Computed values

ordered NbMoS₂.₅Se₁.₅ (P1), Sb-for-Se substitution (site 1 of 3), 1 of 6 replaced by rVV10 => DOS near EF (about ±0.4 eV) 0.597 states/eV per atom
L12-ordered Fe₃Pt, Bi-for-Fe substitution, 1 of 24 replaced by DFT-r2SCAN => DOS near EF (about ±0.4 eV) 0.675 states/eV per atom, spin polarisation of the electronic states near the Fermi level -66.33 %, net magnetic moment of the simulation cell (spin only) 71.06 μB, highest spin moment of any atom 3.296 μB
Nb₅Se₄ (I4/m), vanadium-for-Nb substitution (7-fold site), 1 of 15 replaced by DFT-HSE06 => DOS near EF (about ±0.4 eV) 0.415 states/eV per atom
tau-MnAl (P4/mmm), Co-for-Mn substitution, 1 of 16 replaced by DFT-r2SCAN (remark: doubtful: the cells may be in different spin or electronic states, so their differences needn't come from the stated change) => DOS near EF (about ±0.4 eV) 0.532 states/eV per atom, spin polarisation of the electronic states near the Fermi level -39.35 %, net magnetic moment of the simulation cell (spin only) 39.65 μB, highest spin moment of any atom 2.953 μB
Hf4SnGe (P4/mcc) by DFT-PBEsol => DOS near EF (about ±0.4 eV) 0.485 states/eV per atom
Ca5InSi2 (Fmmm), neutral Ca-on-In antisite, 32-atom cell by DFT-PBEsol => DOS near EF (about ±0.4 eV) 0.564 states/eV per atom
La₆CN₂O₃ (C2/m), neutral La-site vacancy (next to 3 N and 3 O), simulation box of 36 atoms by WC => DOS near EF (about ±0.4 eV) 0.204 states/eV per atom
HfSeTe (P1) by r2SCAN+D3(BJ) => DOS near EF (about ±0.4 eV) 0.137 states/eV per atom
NbNiSi₂ (P4/nmm), neutral Si on the Nb site, simulation box of 32 atoms by DFT-r2SCAN => DOS near EF (about ±0.4 eV) 0.473 states/eV per atom, spin polarisation of the electronic states near the Fermi level -18.36 %, highest spin moment of any atom 0.408 μB
Sr₂CaAl₉ (R3̄m) by TM => DOS near EF (about ±0.4 eV) 0.409 states/eV per atom
Sr₃Al₁₁ (Immm), neutral Al-site vacancy (6-fold site), simulation box of 42 atoms by DFT-r2SCAN => DOS near EF (about ±0.4 eV) 0.362 states/eV per atom
RuTlOCl₄, Se-for-Cl substitution in a sheet, 1 of 16 replaced by DFT-r2SCAN => DOS near EF (about ±0.4 eV) 0.349 states/eV per atom
MgCu5 (P6/mmm) by r2SCAN+rVV10 => DOS near EF (about ±0.4 eV) 0.318 states/eV per atom
Mg₄NbRh₅ (P4/mmm), Zr-for-Nb substitution, 1 of 4 replaced by HSE12 => DOS near EF (about ±0.4 eV) 0.297 states/eV per atom
fluorite-type CoSi2 (Fm-3m), Ni substituting for Si, 1 in 32 by DFT-HSE06 => DOS near EF (about ±0.4 eV) 0.300 states/eV per atom
Co2AlSi2 (P-3m1), Sc substituting for Al, 1 in 9 by optB88-vdW => DOS near EF (about ±0.4 eV) 0.348 states/eV per atom